First-principles data

orthorhombic NiSi [Pnma], O at a vacancy trap on the Ni sublattice, O at a site neighboring 3 Si / r2SCAN+rVV10 on rescaled r2SCAN geometries (remark: not checked against measurements) / interstitial O–vacancy binding energy without zero-point correction (positive = attractive) 2.21 eV / vacancy trap binding energy for the oxygen interstitial (attraction positive, r2SCAN ZPVE included) 2.21 eV
trigonal Ta2C [P-3m1], O at a vacancy trap on the C sublattice, O at a site neighboring 6 Ta / DFT-r2SCAN (remark: not checked against measurements) / interstitial O–vacancy binding energy without zero-point correction (positive = attractive) 2.44 eV / vacancy trapping energy of interstitial oxygen with zero-point correction (positive when trapping is favorable) 2.49 eV
CoSi2 [Fm-3m], O trapped at a vacancy of Co, O next to 2 Si / r2SCAN+rVV10 on rescaled r2SCAN geometries (remark: not checked against measurements) / interstitial O–vacancy binding energy without zero-point correction (positive = attractive) 1.20 eV / vacancy trap binding energy for the oxygen interstitial (attraction positive, r2SCAN ZPVE included) 1.20 eV
W2C [P-31m], O trapped at a vacancy of W, O next to 3 W and 1 C / PBEsol on rescaled r2SCAN geometries (remark: not checked against measurements) / interstitial O–vacancy binding energy without zero-point correction (positive = attractive) 1.47 eV / vacancy trap binding energy for the oxygen interstitial (attraction positive, r2SCAN ZPVE included) 1.47 eV
cubic TiC [Fm-3m], O at a vacancy trap on the C sublattice, O at a site neighboring 6 Ti / PBEsol on rescaled r2SCAN geometries (remark: not checked against measurements) / interstitial O–vacancy binding energy without zero-point correction (positive = attractive) 3.77 eV / vacancy trap binding energy for the oxygen interstitial (attraction positive, r2SCAN ZPVE included) 3.78 eV